Relaxed structures from a DFT study of a Si dangling bond (backed by three Si, a centre of the Pb family) near the interface of SiO2 on Si(001) (model 3)

They can include metastable forms and reference structures, such as a clean host or a free molecule. Learned potentials proposed many of the starting structures, and made any amorphous part.

A reaction's end (H8O70Si133), relaxed in r2SCAN:
211
Lattice="10.8886 0 0 0 10.8886 0 0.5359 0.1607 30.0152" pbc="T T T"
O 2.813 8.199 0.14
O 8.32 2.713 0.232
Si 4.412 4.112 0.627
Si 1.659 7.107 0.594
Si 3.934 9.32 0.615
Si 1.295 1.294 0.711
Si 9.145 9.108 0.731
Si 7.251 1.571 0.765
Si 9.438 3.781 0.818
Si 7.456 7.385 0.751
Si 2.821 5.414 1.833
Si 5.579 8.213 1.929
Si 2.837 0.041 1.962
Si 8.327 5.526 1.953
Si 0.093 8.214 1.958
Si 5.682 2.779 2.054
Si 8.3 10.85 2.085
Si 0.043 2.621 2.166
Si 4.221 6.767 3.248
Si 4.23 1.393 3.322
Si 1.488 4.092 3.308
Si 1.457 9.575 3.336
Si 6.989 4.174 3.391
Si 9.715 6.798 3.366
Si 6.84 9.571 3.397
Si 9.628 1.272 3.509
Si 2.851 8.157 4.622
Si 2.853 2.745 4.682
Si 8.291 2.743 4.749
Si 0.161 5.438 4.724
Si 5.556 5.476 4.711
Si 8.277 8.173 4.68
Si 5.531 0.045 4.756
Si 0.143 10.852 4.805
Si 1.498 1.383 6.081
Si 6.912 1.399 6.101
Si 4.206 4.102 6.065
Si 9.678 4.081 6.088
Si 1.517 6.821 6.054
Si 6.925 6.83 6.072
Si 4.17 9.521 6.051
Si 9.627 9.501 6.1
Si 5.556 2.753 7.444
Si 8.291 5.445 7.416
Si 2.857 5.463 7.437
Si 11.014 8.149 7.424
Si 5.552 8.19 7.427
Si 2.83 10.887 7.426
Si 8.28 10.904 7.442
Si 11.02 2.721 7.456
Si 4.192 1.373 8.767
Si 9.642 1.366 8.822
Si 1.497 4.087 8.794
Si 6.934 4.101 8.802
Si 4.21 6.826 8.814
Si 9.66 6.787 8.779
Si 1.461 9.532 8.789
Si 6.902 9.555 8.797
Si 2.859 2.722 10.146
Si 11.015 5.428 10.144
Si 8.277 8.153 10.101
Si 5.534 10.935 10.144
Si 8.273 2.736 10.184
Si 5.583 5.459 10.167
Si 2.829 8.195 10.163
Si 11.001 10.878 10.171
Si 1.508 1.355 11.504
Si 6.856 1.403 11.539
Si 4.224 4.08 11.514
Si 9.663 4.093 11.534
Si 1.482 6.786 11.502
Si 6.952 6.823 11.52
Si 9.601 9.495 11.481
Si 4.179 9.593 11.517
Si 11.046 2.707 12.842
Si 10.939 8.097 12.824
Si 5.572 8.229 12.809
Si 8.183 10.835 12.798
Si 2.891 5.452 12.856
Si 8.307 5.459 12.908
Si 2.838 10.93 12.944
Si 5.531 2.775 12.98
Si 9.588 1.297 14.036
Si 1.426 9.431 14.122
Si 1.534 4.081 14.198
Si 4.281 6.864 14.169
Si 6.945 4.162 14.32
Si 9.639 6.802 14.325
Si 6.849 9.543 14.272
Si 4.172 1.418 14.396
Si 10.875 10.751 15.376
Si 8.337 2.65 15.473
Si 2.811 8.125 15.472
Si 11.069 5.391 15.585
Si 5.764 5.767 15.648
Si 8.239 8.205 15.643
Si 3.013 3.025 15.73
Si 5.531 10.911 15.72
O 1.025 0.931 16.073
Si 10.012 3.662 16.748
Si 7.256 1.158 16.925
Si 4.225 4.647 16.878
Si 1.777 6.553 16.874
Si 3.942 9.579 16.871
Si 9.396 9.761 16.902
Si 0.724 2.046 17.209
O 2.218 2.717 17.211
Si 6.891 7.157 17.272
O 3.008 5.618 17.428
O 8.339 10.91 17.428
H 2.87 10.382 17.514
H 9.583 4.039 18.105
H 3.402 1.926 18.201
O 6.881 2.073 18.212
O 5.028 4.058 18.166
O 1.065 7.225 18.176
O 9.983 9.008 18.241
Si 5.324 8.544 18.409
O 11.196 1.229 18.542
O 4.177 1.428 18.503
Si 6.299 3.4 18.914
O 9.552 6.442 18.934
Si 10.612 7.679 18.942
O 7.513 4.493 19
H 3.828 0.783 19.124
Si 7.972 6.05 19.155
O 5.887 9.83 19.293
O 4.742 7.492 19.54
Si 10.929 1.201 20.133
O 5.849 3.035 20.409
O 11.052 8.1 20.441
O 9.345 1.122 20.505
O 0.68 2.554 20.707
O 7.756 6.393 20.747
O 0.737 10.735 20.714
Si 5.669 10.321 20.831
O 4.677 0.691 21.029
O 3.264 2.885 21.069
Si 4.565 7.583 21.154
Si 4.739 2.293 21.304
O 1.599 4.909 21.419
Si 10.986 9.404 21.396
O 7.092 10.785 21.394
O 3.032 7.213 21.504
Si 1.791 3.292 21.607
O 4.982 9.082 21.623
Si 8.634 0.211 21.654
O 9.422 9.691 21.712
O 5.502 6.544 21.95
Si 7.035 6.095 22.175
Si 2.327 6.021 22.34
O 7.079 4.535 22.636
O 5.24 2.56 22.824
O 0.87 9.121 22.779
O 8.754 0.977 23.062
O 1.515 2.791 23.115
O 3.474 5.201 23.133
O 1.334 6.64 23.449
O 7.668 6.981 23.378
Si 6.265 3.525 23.623
H 1.997 3.186 23.849
Si 0.675 8.026 23.952
O 10.011 7.745 24.2
Si 8.112 1.211 24.519
O 7.248 2.579 24.489
O 5.413 4.43 24.666
Si 3.956 5.117 24.662
Si 8.584 7.224 24.691
O 7.199 10.807 24.924
O 2.816 4.177 25.341
O 4.038 6.586 25.318
O 1.335 8.56 25.31
O 9.349 1.413 25.539
O 8.74 5.819 25.501
O 7.981 8.372 25.673
O 5.457 8.825 25.719
H 2.799 10.57 25.793
Si 6.9 9.555 25.922
O 0.777 2.696 26.154
Si 4.549 7.664 26.416
Si 2.136 9.422 26.42
Si 10.178 2.238 26.646
Si 2.057 3.561 26.626
O 9.369 3.611 26.972
Si 8.976 5.189 26.975
O 3.26 8.413 27.053
O 3.114 2.596 27.371
O 5.284 4.143 27.414
O 6.945 10.174 27.426
O 5.399 6.825 27.523
O 1.104 9.97 27.542
O 1.643 4.789 27.581
O 5.386 1.437 27.723
O 10.187 6.031 27.683
O 7.604 5.355 27.806
O 10.378 1.211 27.891
Si 4.578 2.804 28.018
Si 6.022 5.436 28.087
Si 6.16 0.224 28.485
Si 0.582 5.531 28.546
Si 11.04 10.775 28.571
O 9.925 9.754 29.172
O 1.374 6.734 29.28
H 7.704 7.306 29.333
O 5.098 10.188 29.289
O 7.213 0.926 29.481
O 4.443 3.091 29.607
O 10.915 4.448 29.601
H 2.351 2.405 29.741
O 5.771 5.351 29.694
O 0.981 0.332 29.881

A reaction's end (H8O70Si133), relaxed in r2SCAN:
211
Lattice="10.8886 0 0 0 10.8886 0 0.5359 0.1607 30.0152" pbc="T T T"
O 2.816 8.192 0.144
O 8.322 2.705 0.235
Si 4.404 4.105 0.626
Si 1.662 7.1 0.597
Si 3.936 9.314 0.617
Si 1.291 1.285 0.708
Si 9.145 9.098 0.737
Si 7.252 1.562 0.761
Si 9.437 3.773 0.824
Si 7.455 7.378 0.759
Si 2.822 5.41 1.839
Si 5.581 8.209 1.934
Si 2.836 0.036 1.961
Si 5.681 2.771 2.048
Si 8.327 5.519 1.959
Si 0.096 8.207 1.961
Si 8.303 10.845 2.087
Si 0.046 2.616 2.168
Si 4.231 1.388 3.321
Si 1.49 4.087 3.313
Si 4.223 6.764 3.254
Si 1.46 9.57 3.338
Si 6.987 4.166 3.391
Si 9.718 6.792 3.369
Si 6.843 9.567 3.4
Si 9.631 1.267 3.511
Si 2.855 8.156 4.628
Si 2.859 2.741 4.684
Si 0.166 5.435 4.729
Si 5.561 5.471 4.715
Si 8.282 8.17 4.683
Si 5.536 0.044 4.757
Si 8.295 2.741 4.753
Si 0.147 10.849 4.809
Si 1.504 1.38 6.083
Si 6.917 1.396 6.104
Si 4.211 4.099 6.069
Si 9.683 4.08 6.092
Si 1.522 6.818 6.059
Si 6.932 6.827 6.074
Si 4.177 9.522 6.055
Si 9.632 9.498 6.104
Si 5.562 2.752 7.449
Si 8.299 5.447 7.421
Si 2.864 5.462 7.441
Si 11.02 8.148 7.43
Si 5.561 8.19 7.43
Si 2.84 10.889 7.432
Si 8.287 10.903 7.445
Si 0.142 2.722 7.459
Si 4.196 1.38 8.778
Si 9.653 1.367 8.821
Si 1.506 4.088 8.803
Si 6.943 4.1 8.803
Si 4.221 6.825 8.816
Si 9.666 6.79 8.789
Si 1.474 9.529 8.791
Si 6.911 9.555 8.802
Si 8.287 8.159 10.115
Si 5.54 10.935 10.146
Si 2.871 2.736 10.167
Si 8.288 2.738 10.182
Si 11.024 5.431 10.153
Si 5.595 5.46 10.167
Si 2.84 8.19 10.167
Si 11.02 10.885 10.167
Si 1.515 1.361 11.513
Si 6.868 1.405 11.53
Si 4.243 4.101 11.537
Si 9.672 4.094 11.54
Si 1.499 6.782 11.513
Si 6.958 6.819 11.527
Si 9.628 9.505 11.48
Si 4.186 9.593 11.519
Si 10.964 8.105 12.826
Si 5.571 8.223 12.811
Si 8.207 10.849 12.783
Si 11.05 2.711 12.856
Si 2.906 5.466 12.895
Si 8.319 5.462 12.915
Si 2.847 10.931 12.946
Si 5.564 2.783 12.98
Si 9.576 1.318 14.052
Si 1.433 9.447 14.138
Si 1.551 4.066 14.22
Si 4.271 6.912 14.221
Si 6.898 9.524 14.231
Si 6.966 4.168 14.343
Si 9.662 6.809 14.316
Si 4.207 1.415 14.375
Si 10.86 10.76 15.369
Si 8.383 2.691 15.532
Si 11.107 5.424 15.578
Si 2.826 8.219 15.556
Si 8.262 8.2 15.634
Si 3.041 2.986 15.74
Si 5.757 5.764 15.654
Si 5.611 10.903 15.652
O 0.999 0.954 16.047
Si 10.101 3.701 16.778
Si 7.271 1.161 16.919
Si 4.207 4.635 16.87
Si 1.789 6.586 16.896
Si 4.04 9.685 16.925
Si 9.4 9.764 16.903
Si 0.781 2.042 17.225
O 2.344 2.555 17.241
Si 6.914 7.132 17.245
O 3 5.612 17.428
O 8.347 10.915 17.438
H 3.076 0.794 17.538
O 3.136 10.752 17.794
O 4.987 3.995 18.148
H 9.69 4.068 18.143
O 6.73 1.992 18.217
O 1.055 7.192 18.216
O 9.983 8.994 18.229
Si 5.396 8.534 18.405
O 11.142 1.239 18.526
Si 6.288 3.396 18.888
O 7.529 4.449 18.904
O 9.539 6.434 18.944
Si 10.596 7.673 18.955
Si 7.964 6.015 19.125
O 5.996 9.817 19.265
O 4.844 7.479 19.552
H 2.647 9.563 19.626
H 2.547 8.843 19.772
Si 10.879 1.244 20.12
O 5.825 3.104 20.392
O 9.291 1.188 20.494
O 10.999 8.114 20.457
O 0.646 2.604 20.664
O 7.705 6.307 20.717
Si 5.641 10.393 20.745
O 0.651 10.782 20.733
O 4.64 0.77 20.789
O 3.239 2.944 21.022
Si 4.701 2.323 21.247
Si 4.592 7.642 21.153
O 1.579 4.955 21.404
Si 10.904 9.438 21.385
O 7.015 10.912 21.397
O 3.063 7.227 21.475
Si 8.577 0.26 21.63
Si 1.762 3.334 21.567
O 4.943 9.175 21.565
O 9.324 9.713 21.643
O 5.527 6.657 22.021
Si 7.027 6.087 22.178
Si 2.335 6.056 22.317
O 7.003 4.526 22.637
O 5.202 2.514 22.779
O 0.773 9.171 22.778
O 8.758 0.971 23.062
O 1.491 2.814 23.07
O 3.467 5.218 23.115
O 7.755 6.939 23.349
O 1.358 6.701 23.422
Si 6.207 3.485 23.604
H 1.956 3.215 23.811
Si 0.68 8.068 23.951
O 10.043 7.739 24.286
Si 8.094 1.196 24.51
O 7.202 2.545 24.463
O 5.349 4.361 24.664
Si 3.922 5.105 24.65
Si 8.601 7.2 24.703
O 7.194 10.781 24.912
O 2.754 4.188 25.314
O 4.037 6.562 25.326
O 1.392 8.632 25.269
O 9.316 1.418 25.544
O 8.734 5.793 25.514
O 7.952 8.339 25.665
O 5.438 8.815 25.715
Si 6.887 9.536 25.914
H 2.855 10.604 25.879
O 0.759 2.678 26.16
Si 4.542 7.648 26.418
Si 2.161 9.439 26.437
Si 2.039 3.553 26.615
Si 10.159 2.224 26.653
O 9.361 3.599 26.997
Si 8.975 5.178 26.992
O 3.253 8.391 27.062
O 3.121 2.6 27.34
O 5.294 4.138 27.415
O 6.935 10.164 27.415
O 5.401 6.82 27.526
O 1.1 9.955 27.549
O 1.637 4.773 27.586
O 5.383 1.432 27.727
O 10.188 6.023 27.691
O 7.606 5.354 27.827
O 10.362 1.188 27.889
Si 4.575 2.803 28.01
Si 6.023 5.433 28.094
Si 6.159 0.216 28.481
Si 0.583 5.522 28.552
Si 11.032 10.759 28.574
O 9.921 9.735 29.176
O 1.38 6.723 29.283
H 7.703 7.302 29.341
O 5.1 10.181 29.29
O 7.218 0.915 29.475
O 4.425 3.095 29.598
O 10.917 4.442 29.61
H 2.343 2.387 29.727
O 5.764 5.348 29.7
O 0.967 0.324 29.887

A reaction's end (H8O70Si133), relaxed in r2SCAN:
211
Lattice="10.8886 0 0 0 10.8886 0 0.5359 0.1607 30.0152" pbc="T T T"
O 2.813 8.19 0.143
O 8.322 2.703 0.237
Si 4.399 4.104 0.633
Si 1.658 7.098 0.598
Si 3.934 9.312 0.618
Si 1.289 1.283 0.712
Si 9.142 9.096 0.741
Si 7.25 1.561 0.765
Si 9.436 3.771 0.826
Si 7.454 7.375 0.762
Si 2.818 5.409 1.843
Si 5.579 8.208 1.936
Si 2.836 0.033 1.963
Si 8.327 5.517 1.961
Si 0.095 8.206 1.964
Si 5.68 2.77 2.051
Si 8.302 10.844 2.09
Si 0.046 2.616 2.171
Si 4.231 1.385 3.323
Si 1.49 4.086 3.317
Si 4.223 6.762 3.256
Si 1.46 9.568 3.34
Si 6.988 4.163 3.394
Si 9.718 6.789 3.372
Si 6.843 9.565 3.402
Si 9.632 1.265 3.513
Si 2.857 8.154 4.63
Si 2.86 2.739 4.687
Si 0.166 5.434 4.732
Si 5.562 5.47 4.716
Si 8.283 8.168 4.684
Si 5.537 0.041 4.759
Si 8.297 2.738 4.755
Si 0.149 10.848 4.81
Si 1.507 1.377 6.086
Si 6.919 1.394 6.106
Si 4.213 4.096 6.071
Si 9.685 4.077 6.094
Si 1.524 6.816 6.061
Si 6.933 6.825 6.077
Si 4.18 9.519 6.056
Si 9.634 9.496 6.105
Si 8.302 5.444 7.423
Si 2.867 5.46 7.443
Si 0.135 8.147 7.432
Si 5.564 8.188 7.431
Si 2.845 10.887 7.434
Si 8.291 10.901 7.447
Si 0.145 2.719 7.461
Si 5.567 2.75 7.45
Si 4.203 1.375 8.78
Si 9.657 1.363 8.824
Si 1.51 4.085 8.803
Si 6.948 4.097 8.805
Si 4.224 6.823 8.817
Si 9.671 6.786 8.789
Si 1.479 9.527 8.792
Si 6.915 9.553 8.804
Si 8.291 8.155 10.113
Si 2.876 2.731 10.165
Si 8.293 2.736 10.186
Si 11.029 5.428 10.154
Si 5.6 5.458 10.168
Si 2.844 8.188 10.169
Si 5.549 10.934 10.151
Si 11.026 10.881 10.168
Si 1.52 1.36 11.514
Si 6.879 1.403 11.539
Si 4.248 4.093 11.532
Si 9.678 4.092 11.543
Si 1.504 6.777 11.514
Si 6.964 6.817 11.526
Si 9.635 9.498 11.478
Si 4.192 9.59 11.52
Si 10.965 8.095 12.827
Si 5.58 8.221 12.81
Si 8.228 10.847 12.787
Si 11.063 2.716 12.859
Si 2.911 5.456 12.889
Si 8.323 5.459 12.918
Si 2.855 10.932 12.946
Si 5.566 2.781 12.982
Si 9.599 1.319 14.058
Si 1.435 9.443 14.128
Si 1.569 4.061 14.23
Si 4.279 6.895 14.209
Si 6.91 9.523 14.226
Si 6.968 4.169 14.344
Si 9.668 6.798 14.326
Si 4.211 1.414 14.379
Si 10.881 10.758 15.379
Si 8.381 2.683 15.524
Si 2.823 8.192 15.527
Si 11.106 5.401 15.592
Si 8.259 8.192 15.635
Si 5.613 10.894 15.636
Si 5.762 5.768 15.661
Si 3.051 2.978 15.764
O 1.047 0.9 16.1
Si 10.103 3.661 16.783
Si 7.265 1.156 16.908
Si 4.212 4.639 16.878
Si 1.789 6.58 16.896
Si 4.027 9.665 16.866
Si 9.394 9.764 16.89
Si 0.813 2.023 17.241
O 2.33 2.615 17.254
Si 6.896 7.157 17.259
O 3.008 5.624 17.436
H 3.14 10.713 17.424
O 8.35 10.919 17.434
H 9.686 4.038 18.147
O 6.731 2.001 18.2
O 4.988 4.014 18.166
O 1.068 7.211 18.225
O 9.981 9 18.223
Si 5.358 8.569 18.406
O 11.195 1.225 18.562
Si 6.287 3.395 18.889
O 7.526 4.453 18.921
O 9.538 6.438 18.948
Si 10.587 7.678 18.942
Si 7.955 6.023 19.129
O 5.97 9.845 19.265
O 4.856 7.486 19.55
H 2.306 8.636 19.705
O 2.879 9.409 19.652
H 2.348 10.142 19.987
Si 10.876 1.269 20.14
O 5.824 3.068 20.388
O 11.025 8.147 20.437
O 9.289 1.208 20.494
O 0.636 2.623 20.693
O 7.715 6.316 20.725
O 4.588 0.754 20.818
Si 5.621 10.398 20.753
O 0.643 10.794 20.768
O 3.232 2.955 21.023
Si 4.601 7.658 21.149
Si 4.688 2.317 21.25
O 1.582 4.976 21.407
Si 10.859 9.443 21.397
O 6.99 10.981 21.373
O 3.065 7.246 21.477
Si 8.552 0.281 21.616
Si 1.765 3.357 21.58
O 5.03 9.155 21.614
O 9.278 9.717 21.597
O 5.511 6.627 22
Si 7.015 6.081 22.175
Si 2.343 6.073 22.323
O 7.002 4.519 22.63
O 5.189 2.515 22.781
O 0.712 9.177 22.793
O 8.762 0.953 23.062
O 1.499 2.839 23.084
O 3.464 5.226 23.122
O 1.361 6.72 23.423
O 7.73 6.934 23.356
Si 6.204 3.482 23.6
H 1.969 3.236 23.825
Si 0.656 8.065 23.965
O 10.027 7.707 24.296
Si 8.094 1.189 24.508
O 7.202 2.538 24.451
O 5.351 4.359 24.663
Si 3.925 5.104 24.656
Si 8.577 7.186 24.71
O 7.193 10.776 24.912
O 2.757 4.185 25.318
O 4.04 6.561 25.331
O 1.368 8.641 25.276
O 9.317 1.417 25.539
O 8.705 5.78 25.521
O 7.941 8.335 25.67
O 5.429 8.82 25.723
Si 6.88 9.536 25.918
H 2.85 10.599 25.879
O 0.755 2.68 26.163
Si 4.538 7.648 26.425
Si 2.153 9.439 26.442
Si 2.036 3.553 26.619
Si 10.155 2.222 26.654
O 9.351 3.592 27
Si 8.963 5.17 26.999
O 3.242 8.385 27.061
O 3.116 2.599 27.345
O 5.285 4.142 27.419
O 6.933 10.168 27.417
O 5.4 6.823 27.532
O 1.635 4.776 27.586
O 1.1 9.957 27.559
O 5.38 1.435 27.731
O 10.181 6.017 27.686
O 7.6 5.347 27.843
O 10.356 1.184 27.889
Si 4.571 2.804 28.015
Si 6.016 5.433 28.102
Si 6.155 0.217 28.484
Si 0.578 5.521 28.552
Si 11.026 10.759 28.581
O 9.917 9.732 29.178
O 1.372 6.723 29.284
H 7.703 7.3 29.343
O 5.096 10.179 29.289
O 7.214 0.914 29.479
O 4.422 3.094 29.603
O 10.912 4.44 29.607
H 2.342 2.381 29.728
O 5.754 5.351 29.707
O 0.957 0.327 29.894

A reaction's end (H8O70Si133), relaxed in r2SCAN:
211
Lattice="10.8886 0 0 0 10.8886 0 0.5359 0.1607 30.0152" pbc="T T T"
O 2.814 8.193 0.146
O 8.322 2.707 0.237
Si 4.407 4.106 0.629
Si 1.66 7.1 0.598
Si 3.933 9.316 0.62
Si 1.291 1.288 0.712
Si 9.143 9.102 0.734
Si 7.251 1.566 0.767
Si 9.438 3.775 0.822
Si 7.455 7.379 0.755
Si 2.822 5.409 1.838
Si 5.58 8.209 1.932
Si 2.834 0.036 1.965
Si 8.327 5.521 1.956
Si 0.093 8.208 1.96
Si 5.68 2.772 2.054
Si 8.302 10.845 2.088
Si 0.045 2.618 2.17
Si 4.229 1.387 3.324
Si 1.49 4.087 3.313
Si 4.223 6.762 3.251
Si 1.457 9.569 3.339
Si 6.988 4.167 3.392
Si 9.716 6.792 3.368
Si 6.842 9.566 3.4
Si 9.631 1.266 3.511
Si 2.853 8.152 4.624
Si 2.856 2.739 4.686
Si 0.163 5.434 4.727
Si 5.559 5.47 4.713
Si 8.279 8.167 4.682
Si 5.533 0.04 4.758
Si 8.293 2.738 4.75
Si 0.145 10.847 4.809
Si 1.502 1.377 6.084
Si 6.915 1.394 6.102
Si 4.209 4.096 6.068
Si 9.68 4.076 6.089
Si 1.52 6.816 6.056
Si 6.929 6.824 6.074
Si 4.173 9.515 6.052
Si 9.629 9.496 6.102
Si 5.561 2.748 7.446
Si 8.296 5.44 7.418
Si 2.86 5.458 7.438
Si 11.018 8.144 7.426
Si 5.556 8.184 7.429
Si 2.836 10.881 7.429
Si 8.283 10.899 7.443
Si 0.135 2.716 7.457
Si 4.199 1.367 8.77
Si 9.646 1.361 8.823
Si 1.501 4.082 8.795
Si 6.94 4.094 8.803
Si 4.216 6.819 8.815
Si 9.666 6.783 8.78
Si 1.466 9.526 8.791
Si 6.906 9.55 8.799
Si 2.863 2.716 10.147
Si 11.021 5.425 10.146
Si 8.284 8.15 10.102
Si 5.542 10.93 10.149
Si 8.279 2.73 10.187
Si 5.589 5.452 10.166
Si 2.835 8.189 10.164
Si 11.007 10.875 10.17
Si 1.512 1.35 11.506
Si 6.867 1.395 11.547
Si 4.233 4.07 11.513
Si 9.669 4.089 11.534
Si 1.492 6.779 11.503
Si 6.959 6.817 11.518
Si 9.609 9.494 11.482
Si 4.184 9.589 11.518
Si 11.057 2.71 12.844
Si 10.948 8.095 12.819
Si 5.581 8.226 12.803
Si 8.2 10.833 12.81
Si 2.902 5.441 12.854
Si 8.313 5.454 12.907
Si 2.844 10.927 12.946
Si 5.535 2.763 12.984
Si 9.601 1.309 14.049
Si 1.427 9.434 14.123
Si 1.554 4.07 14.204
Si 4.291 6.857 14.16
Si 6.946 4.157 14.318
Si 9.65 6.8 14.316
Si 6.86 9.531 14.271
Si 4.178 1.406 14.406
Si 10.867 10.744 15.384
Si 8.338 2.657 15.484
Si 2.819 8.116 15.461
Si 11.086 5.395 15.57
Si 5.764 5.756 15.642
Si 8.247 8.19 15.637
Si 5.531 10.88 15.722
Si 3.02 3.005 15.756
O 1.036 0.869 16.155
Si 10.027 3.676 16.729
Si 7.251 1.15 16.916
Si 4.224 4.639 16.877
Si 1.784 6.552 16.873
Si 3.942 9.53 16.91
Si 9.385 9.751 16.9
Si 0.729 2.066 17.229
O 2.231 2.693 17.222
Si 6.911 7.129 17.258
H 2.147 10.822 17.253
O 3.013 5.615 17.427
O 8.334 10.906 17.426
O 2.793 10.324 17.778
H 9.629 4.054 18.096
O 6.816 2.043 18.21
O 5.043 4.058 18.159
O 1.066 7.213 18.174
O 9.984 9.003 18.232
H 4.521 1.281 18.4
H 3.918 1.707 18.358
Si 5.362 8.513 18.41
O 11.131 1.278 18.553
Si 6.32 3.415 18.905
Si 10.623 7.685 18.944
O 7.556 4.472 18.978
O 9.562 6.447 18.954
Si 7.986 6.04 19.15
O 5.911 9.829 19.258
O 4.803 7.47 19.559
Si 10.896 1.239 20.147
O 5.836 3.068 20.39
O 11.06 8.122 20.438
O 9.31 1.161 20.517
O 0.652 2.592 20.713
O 7.724 6.372 20.735
O 0.694 10.772 20.725
Si 5.634 10.365 20.773
O 4.655 0.748 20.904
O 3.253 2.939 21.03
Si 4.57 7.619 21.161
Si 4.714 2.321 21.275
O 1.581 4.941 21.424
Si 10.954 9.43 21.384
O 7.047 10.829 21.377
O 3.038 7.23 21.489
Si 8.596 0.221 21.64
Si 1.781 3.323 21.594
O 4.936 9.143 21.583
O 9.376 9.691 21.661
O 5.512 6.623 22.008
Si 7.03 6.108 22.183
Si 2.325 6.051 22.335
O 7.039 4.544 22.633
O 5.214 2.556 22.799
O 0.821 9.159 22.778
O 8.74 0.946 23.068
O 1.536 2.804 23.102
O 3.468 5.224 23.129
O 1.343 6.684 23.444
O 7.72 6.971 23.369
Si 6.236 3.517 23.611
H 2.014 3.207 23.834
Si 0.68 8.064 23.955
O 10.029 7.763 24.257
Si 8.094 1.202 24.517
O 7.225 2.568 24.465
O 5.385 4.409 24.666
Si 3.939 5.118 24.66
Si 8.596 7.223 24.704
O 7.179 10.803 24.934
O 2.79 4.18 25.329
O 4.03 6.578 25.334
O 1.374 8.615 25.288
O 9.326 1.42 25.54
O 8.742 5.816 25.511
O 7.963 8.363 25.676
O 5.442 8.821 25.727
Si 6.886 9.549 25.928
H 2.839 10.6 25.857
O 0.766 2.686 26.157
Si 4.54 7.658 26.428
Si 2.154 9.441 26.437
Si 10.165 2.233 26.648
Si 2.046 3.556 26.619
O 9.365 3.609 26.983
Si 8.975 5.188 26.986
O 3.253 8.406 27.07
O 3.114 2.598 27.359
O 5.285 4.141 27.418
O 6.936 10.166 27.433
O 5.396 6.823 27.534
O 1.636 4.782 27.58
O 1.1 9.968 27.551
O 5.382 1.435 27.728
O 10.184 6.028 27.695
O 7.602 5.355 27.816
O 10.364 1.201 27.889
Si 4.573 2.803 28.016
Si 6.02 5.434 28.094
Si 6.155 0.222 28.489
Si 0.582 5.524 28.551
Si 11.03 10.771 28.575
O 9.919 9.745 29.174
O 1.378 6.724 29.284
H 7.703 7.302 29.337
O 5.093 10.188 29.295
O 7.211 0.922 29.484
O 4.432 3.091 29.605
O 10.918 4.44 29.607
H 2.348 2.392 29.735
O 5.77 5.346 29.701
O 0.964 0.332 29.889
